Experiment gives Ag2Pd14Te9 (I4/m) a density of 9.9 g/cm³ (lukkulaisvaaraite, measured on synthetic sample). Ag2Pd14Te9 in I4/m was studied in r2SCAN, where its theoretical density equals 9.71 g cm⁻³, its cohesive energy per atom equals 3.67 eV atom⁻¹ and its electronic DOS g(E_F) equals 0.37 per eV per atom.

Within Meep, on r²SCAN, tetradymite-type Hf2PTe2 in R-3m is found to have an extinction ratio of the wire-grid polariser at a wavelength of 365 nm of 35.4 dB and a wire-grid transmittance T at λ = 365 nm of 63 %.

Ca4Bi2O9 in P-3c1 was studied in G0W0 with spin-orbit coupling, where its calculated energy band gap equals 3.8 eV.

Within HSE06, RbCuTe3 in C2/c is found to have a theoretical density of 5.00 g cm⁻³ and a decomposition energy (negative if stable) of 134 meV per atom.

Within G0W0@r²SCAN, BaTaSe3 in P63/mmc is found to have a Fermi-level band narrowing in r2SCAN-based single-shot GW of -5 %, a G0W0 occupied bandwidth (r2SCAN starting point) of 7.26 eV and a G0W0 quasiparticle weight at the Fermi level (r2SCAN starting point) of 0.642.

Within HSE06 with spin-orbit coupling, Pt2Se3 in Pmmn is found to have a bandgap calculated using HSE06 with SOC of 0.00 eV, an E_inv (HSE06, negative for inverted bands) of 0.70 eV and a HSE06 topological band gap of 0.00 eV.

Within r²SCAN, for the best-conducting or the mean polarisation, B1 ScAs is found to have a lowest plasmon energy ħω_p (highest-conductivity or averaged polarization) of 0.63 eV.

Within r²SCAN+U, Sr2Co(BO3)2 in C2/m is found to have an average volume per atom of 11 Å³/atom.